DFT results

With DFT (r2SCAN), we obtain for H interstitial near the HfSiO4–Si(001) interface (0.1 Å into the Si from interface 1, the upper (001) face of Si against HfSiO4, bonded to 1 O at charge +1, bonded to 1 Si at charge -1) (remark: one site in one model; a metastable level in HSE06; its rebonding leaves an atom further out short of a bond; its depth differs with its charge; the same calculation in HSE06 missed its lab check) an ε(0/-1) − E_VBM, Si of 0.03 eV.
With hybrid DFT (HSE06), we obtain for the H interstitial near the interfaces of a ZrO2/SiO2/Si(001) gate stack (1.4 Å into the amorphous ZrO2 from interface 3, the second interface of SiO2 with ZrO2, bonded to 1 O at charge +1, bonded to 2 Zr at charge -1) (remark: one site in one model; not converged with the cell's size; this method missed its lab check) an ε(+1/-1) − E_VBM, Si of 0.52 eV, a CTL (+1/-1) depth below the Si CBM of 0.61 eV, an ε(+1/-1) − E_VBM, a-ZrO2 of 3.79 eV, a depth of the (+1/-1) defect level below the conduction band edge of amorphous ZrO2 of 1.27 eV, an ε(+1/-1) − E_VBM, a-SiO2 of 4.37 eV and a depth of the (+1/-1) defect level below the conduction band edge of amorphous SiO2 of 3.11 eV.
With DFT (r2SCAN), we obtain for V_Si near the Si3N4/Si(111) interface (0.7 Å into the Si from interface 1, at a site bonded to 1 N + 3 Si) (remark: one site in one model; a metastable level in HSE06; a nearby site is lower; a lower state of another sort isn't counted; the defect moves or rebonds away from this site; includes a wider rearrangement of the stack; the same calculation in HSE06 missed its lab check) an ε(+2/0) − E_VBM, Si of 0.10 eV.
Calculations on interstitial O near the interface of HfO2 on Si(001) (0.7 Å into the Si from interface 1, the upper (001) face of Si against HfO2, bonded to 2 Hf + 1 Si at charge 0, bonded to 3 Hf at charge -2) with HISS (remark: one site in one model; one charge is only metastable; includes a wider rearrangement of the stack; the defect moves or rebonds away from this site; not converged with the cell's size; its depth differs with its charge; the same calculation in HSE06 missed its lab check) yield an ε(0/-2) − E_VBM, Si of 1.87 eV.
Calculations on a complex of one nitrogen vacancy and 2 fluorine atoms near the interface of Si2N2O on Si(001) (0.2 Å into the Si from interface 1) with hybrid DFT (HSE06) (remark: one site in one model; this method missed its lab check) yield an ε(+2/+1) − E_VBM, Si of 0.16 eV.
With TASK, we obtain for a regular Si-Si bond with an added Cl atom near the nitrided SiO2/Si(001) interface (1.2 Å into the Si from interface 1) (remark: one site in one model; the same calculation in HSE06 missed its lab check) an ε(+1/-1) − E_VBM, Si of 0.09 eV.
With HISS, we obtain for a regular Si-Si bond with added H and OH near the interface of Si4O5N2 on Si(001) (0.1 Å into the amorphous Si4O5N2 from interface 2) (remark: one site in one model; a metastable level in HSE06; a lower structure may be missing; its depth differs with its charge; the same calculation in HSE06 missed its lab check) an ε(+2/+1) − E_VBM, Si of 0.16 eV.